formula  symmetry  expt.  theory  result
Cs2PtCr2S4  Fmmm  -  DFT (PBE)  calculated least direct gap 0.66 eV
Cs2AgH3  C2/m  -  DFT (r2SCAN)  net magnetic moment 0.00 μB/atom
Heusler UNi2Sn  -  -  DFT (r2SCAN)  calculated band gap 0.00 eV
Lu2HfO5  P-1  -  DD-r2SCANH with spin-orbit coupling  calculated band gap 6.69 eV
Co2(AsO4)F  I4_1/amd  -  DFT (r2SCAN)  formation energy -1.49 eV/atom
LiAlSe2  I-42d  -  r2SCANh  formation energy -1.30 eV/atom
Y3FeAl3Ge2  P-62m  -  DFT (r2SCAN)  volume 19.5 Å³/atom
α-KO2  -  -  DFT (PBE)  net magnetic moment 0.33 μB/atom
IrO2F2  Cc  -  DFT (r2SCAN)  formation energy -1.07 eV/atom
KPt2Si2  I4/mmm  -  DFT (r2SCAN)  formation energy -0.54 eV/atom
TlGdSe2  R-3m  TlGdSe2 (monoclinic): density = 7.13 g/cm³ (X-ray)  r2SCAN+rVV10  density 7.42 g/cm³; energy above competing phases -45 meV/atom; cohesive energy 4.59 eV/atom
Ti2WC3  R-3m  -  DFT (r2SCAN)  formation energy -0.73 eV/atom
ZnFeRhO4  Imma  -  r2SCAN+U  calculated least direct gap 1.16 eV
CsBaLaWO6  F-43m  -  DFT (r2SCAN)  calculated band gap 2.99 eV
CaMg2FeNi8  R-3m  -  DFT (r2SCAN)  net magnetic moment 0.55 μB/atom
Ni3Al3Si4  Im-3m  -  DFT (r2SCAN)  density 4.61 g/cm³; cohesive energy 4.68 eV/atom; states at Fermi level 0.15 per eV per atom
(CNCl)4(CCl4)  I-4  -  r2SCAN+rVV10  volume 22.6 Å³/atom
ScHf2Hg2  I4/mmm  -  DFT (r2SCAN)  largest atomic moment 0.21 μB; magnetisation 0.03 T; size of the spin polarisation at Fermi level 37 %; lead of parallel spins over the best other order 0.0 meV per magnetic atom
Tl2CoPdF6  P4/mmm  -  r2SCAN+U  calculated band gap 1.59 eV
Mn2VGa  Fm-3m  -  DFT (r2SCAN)  shear modulus 67 GPa; Young's modulus 165 GPa
CrP2  C2/m  -  DFT (r2SCAN)  density 5.04 g/cm³; energy above competing phases 77 meV/atom; cohesive energy 3.77 eV/atom; states at Fermi level 0.20 per eV per atom
CsTaN2  I-42d  -  DFT (r2SCAN)  density 6.66 g/cm³; energy above competing phases -258 meV/atom; cohesive energy 5.68 eV/atom
WOsB4  Pmma  -  DFT (PBE)  bulk modulus 325 GPa
RbMg(CO3)F  P-62m  -  DFT (r2SCAN)  electronic permittivity by r2SCAN 2.34